CuBe in Pm-3m (under uniaxial tension along [110], all other stress components relaxed) was studied in r2SCAN, where its distance between the Cu-Be neighbours that the load stretches most (at 0% tensile strain) equals 2.314 Å, its distance between the Cu-Be neighbours that the load stretches most (at 1% tensile strain) equals 2.324 Å, its distance between the Cu-Be neighbours that the load stretches most (at 2.5% tensile strain) equals 2.339 Å and its distance between the Cu-Be neighbours that the load stretches most (at 5% tensile strain) equals 2.368 Å.